Simulation summary

With r2SCAN meta-GGA, we obtain for YScZnAg (F-43m) a formation energy of -0.34 eV per atom.
Calculations on SrAu<sub>2</sub>P (I-4m2) with r2SCAN+rVV10 (remark: doubtful: it includes the strain energy of another functional's geometry) yield a formation energy of -0.73 eV per atom.
Calculations on Cd<sub>4</sub>S<sub>3</sub>Se (I4/mmm) with r2SCAN+SOC yield a formation energy of -0.71 eV per atom.
Calculations on Co<sub>2</sub>RuSn (Fm-3m) with r2SCAN+rVV10 yield a formation energy of 0.10 eV per atom.
Calculations on BiNbO<sub>4</sub> (bismuth niobate) (I4<sub>1</sub>/amd) with GGA-PBEsol (remark: doubtful: two programs disagree under PBEsol) yield a formation energy of -2.11 eV per atom.
With HSE06 hybrid DFT, we obtain for ScNb<sub>2</sub>Mg (P4/mmm) a formation energy of 0.24 eV per atom.
With GGA-PBEsol, we obtain for TiZr3N4 (Pmmm) a formation energy of -1.89 eV per atom.
With GGA-PBEsol, we obtain for Mn2CoIn (F-43m) (remark: not the ground state) a formation energy of 0.27 eV per atom.